First-principles data

orthorhombic MgSiN2, C_N defect, site 4a at 0.11 0.16 0.42; r2SCAN with HSE06 band edges; zero-phonon transition energy for electron capture by the q = 0 defect: 3.44 eV; relaxation energy for electron capture in charge state 0: 0.72 eV; average vibrational quantum for electron capture by a centre of charge 0: 83 meV; Huang–Rhys factor S (lower bound, electron capture, q = 0): 8.7; classical barrier for nonradiative electron capture in the 0 charge state: 2.56 eV; emission maximum assuming radiative electron capture by a center of charge 0: 2.72 eV
defect chalcopyrite ZnAl2Se4, Ni_Zn defect; r2SCAN with HSE06 band edges; E_ZPL (hole capture, initial charge -1): 2.14 eV; lattice relaxation energy for hole capture by the -1 charge state: 0.23 eV; mean phonon energy ħω for hole capture at q = -1: 37 meV; lower-bound Huang-Rhys factor for capture of a hole by the defect with charge -1: 6.1; classical activation energy for non-radiative capture of a hole by the defect with charge -1: 4.02 eV; free-to-bound emission peak (radiative hole capture, initial q = -1): 1.91 eV
chalcopyrite CuBS2, Ho on Cu's site; r2SCAN with HSE06 band edges (remark: further charges may be stable); E_ZPL (hole capture, initial charge 0): 1.79 eV; lattice relaxation energy for hole capture by the 0 charge state: 0.12 eV; mean phonon energy ħω for hole capture at q = 0: 57 meV; classical activation energy for non-radiative capture of a hole by the defect with charge 0: 5.80 eV; free-to-bound emission peak (radiative hole capture, initial q = 0): 1.67 eV; emission bandwidth at 300 K for hole capture by a center of charge 0: 0.22 eV
monoclinic BaTi5O11 [P21/c, monoclinic], F_O defect, site 4e at 0.21 0.57 0.67; HSE06 (remark: further charges may be stable); E_ZPL (hole capture, initial charge 0): 3.69 eV; lattice relaxation energy for hole capture by the 0 charge state: 1.18 eV; mean phonon energy ħω for hole capture at q = 0: 78 meV; lower-bound Huang-Rhys factor for capture of a hole by the defect with charge 0: 15.1; classical activation energy for non-radiative capture of a hole by the defect with charge 0: 1.34 eV; free-to-bound emission peak (radiative hole capture, initial q = 0): 2.51 eV
Ba2GaNbO6 [Fm-3m], V on Nb's site; r2SCAN with HSE06 band edges; E_ZPL (hole capture, initial charge -1): 2.91 eV; lattice relaxation energy for hole capture by the -1 charge state: 0.82 eV; mean phonon energy ħω for hole capture at q = -1: 71 meV; lower-bound Huang-Rhys factor for capture of a hole by the defect with charge -1: 11.5; classical activation energy for non-radiative capture of a hole by the defect with charge -1: 1.33 eV; free-to-bound emission peak (radiative hole capture, initial q = -1): 2.09 eV
monoclinic Sr2NbN3 [C2/c, monoclinic], Li_Sr defect, site 8f at 0.24 0.2 0.86; r2SCAN with HSE06 band edges; zero-phonon transition energy for electron capture by the q = 0 defect: 2.81 eV; relaxation energy for electron capture in charge state 0: 0.41 eV; average vibrational quantum for electron capture by a centre of charge 0: 60 meV; Huang–Rhys factor S (lower bound, electron capture, q = 0): 6.9; classical barrier for nonradiative electron capture in the 0 charge state: 3.47 eV; emission maximum assuming radiative electron capture by a center of charge 0: 2.40 eV
wurtzite GaN [P63mc, hexagonal], Mo_Ga defect; r2SCAN with HSE06 band edges (remark: further charges may be stable); zero-phonon transition energy for electron capture by the q = +2 defect: 1.80 eV; relaxation energy for electron capture in charge state +2: 0.51 eV; average vibrational quantum for electron capture by a centre of charge +2: 79 meV; Huang–Rhys factor S (lower bound, electron capture, q = +2): 6.5; classical barrier for nonradiative electron capture in the +2 charge state: 0.81 eV; emission maximum assuming radiative electron capture by a center of charge +2: 1.29 eV
wurtzite AlN, P_N defect; HSE06 (remark: further charges may be stable); zero-phonon transition energy for electron capture by the q = +1 defect: 4.65 eV; relaxation energy for electron capture in charge state +1: 0.72 eV; average vibrational quantum for electron capture by a centre of charge +1: 73 meV; Huang–Rhys factor S (lower bound, electron capture, q = +1): 9.9; classical barrier for nonradiative electron capture in the +1 charge state: 5.32 eV; emission maximum assuming radiative electron capture by a center of charge +1: 3.92 eV
monoclinic Ag2Al2SeS3 [C2, monoclinic], Vac_Se defect; r2SCAN with HSE06 band edges; E_ZPL (hole capture, initial charge -1): 2.32 eV; lattice relaxation energy for hole capture by the -1 charge state: 0.34 eV; mean phonon energy ħω for hole capture at q = -1: 31 meV; lower-bound Huang-Rhys factor for capture of a hole by the defect with charge -1: 11.0; classical activation energy for non-radiative capture of a hole by the defect with charge -1: 2.88 eV; free-to-bound emission peak (radiative hole capture, initial q = -1): 1.98 eV
brannerite-type ZnV2O6, Ni_Zn defect; HSE06; E_ZPL (hole capture, initial charge -1): 3.07 eV; lattice relaxation energy for hole capture by the -1 charge state: 0.89 eV; mean phonon energy ħω for hole capture at q = -1: 84 meV; lower-bound Huang-Rhys factor for capture of a hole by the defect with charge -1: 10.6; classical activation energy for non-radiative capture of a hole by the defect with charge -1: 1.34 eV; free-to-bound emission peak (radiative hole capture, initial q = -1): 2.18 eV
rhombohedral RbYS2 [R-3m, rhombohedral], Y_Rb defect; r2SCAN+rVV10 with HSE06 band edges (remark: further charges may be stable); E_ZPL (hole capture, initial charge +1): 2.59 eV; lattice relaxation energy for hole capture by the +1 charge state: 0.46 eV; mean phonon energy ħω for hole capture at q = +1: 26 meV; lower-bound Huang-Rhys factor for capture of a hole by the defect with charge +1: 17.6; classical activation energy for non-radiative capture of a hole by the defect with charge +1: 2.46 eV; free-to-bound emission peak (radiative hole capture, initial q = +1): 2.13 eV
grossite CaAl4O7, Li_Ca defect; r2SCAN with HSE06 band edges; zero-phonon transition energy for electron capture by the q = 0 defect: 4.90 eV; relaxation energy for electron capture in charge state 0: 1.30 eV; average vibrational quantum for electron capture by a centre of charge 0: 72 meV; Huang–Rhys factor S (lower bound, electron capture, q = 0): 18.0; classical barrier for nonradiative electron capture in the 0 charge state: 2.49 eV; emission maximum assuming radiative electron capture by a center of charge 0: 3.60 eV
Ti2Ir2BiAs [Pm], N on As's site, site 1a at 0.99 0 0.51; r2SCAN with HSE06 band edges (remark: further charges may be stable); E_ZPL (hole capture, initial charge -3): 0.77 eV; lattice relaxation energy for hole capture by the -3 charge state: 0.10 eV; mean phonon energy ħω for hole capture at q = -3: 26 meV; lower-bound Huang-Rhys factor for capture of a hole by the defect with charge -3: 3.7; classical activation energy for non-radiative capture of a hole by the defect with charge -3: 1.20 eV; free-to-bound emission peak (radiative hole capture, initial q = -3): 0.68 eV
orthorhombic BaB2Se4 [Cccm, orthorhombic], Vac_Se defect, site 8k at 0.25 0.25 0.14; r2SCAN+rVV10 with HSE06 band edges (remark: further charges may be stable); zero-phonon transition energy for electron capture by the q = +2 defect: 1.52 eV; relaxation energy for electron capture in charge state +2: 0.48 eV; average vibrational quantum for electron capture by a centre of charge +2: 37 meV; Huang–Rhys factor S (lower bound, electron capture, q = +2): 13.2; classical barrier for nonradiative electron capture in the +2 charge state: 0.56 eV; emission maximum assuming radiative electron capture by a center of charge +2: 1.04 eV
BeCdSn2As4 [I-4], Be vacancy; r2SCAN+rVV10 with HSE06 band edges (remark: further charges may be stable); zero-phonon transition energy for electron capture by the q = 0 defect: 0.66 eV; relaxation energy for electron capture in charge state 0: 1.07 eV
WMoSe4 [P-3m1], Mo vacancy; r2SCAN+rVV10 with HSE06 band edges (remark: further charges may be stable); zero-phonon transition energy for electron capture by the q = 0 defect: 1.05 eV; relaxation energy for electron capture in charge state 0: 0.14 eV; average vibrational quantum for electron capture by a centre of charge 0: 18 meV; Huang–Rhys factor S (lower bound, electron capture, q = 0): 7.6; classical barrier for nonradiative electron capture in the 0 charge state: 1.52 eV; emission maximum assuming radiative electron capture by a center of charge 0: 0.91 eV